| formula | method | remark | d_TS(Rh-C), breaking bond [Å] | r(C···H) of the newly forming bond in the transition structure [Å] | rigid-slab imaginary frequency at the first-order saddle point, given as a positive number [cm⁻¹] | net QTAIM charge on the adsorbate in the transition state [e] | change in forward activation energy on including zero-point energy [eV] |
|---|---|---|---|---|---|---|---|
| Rh(CH2CHCH2)* + H* → Rh* + CH3CHCH2* on Rh(100) | rev-vdW-DF2 | the saddle is only one stage's, and another may be higher; DFT didn't follow the whole path | 2.11 | 1.58 | 798 | 0.02 | 0.03 |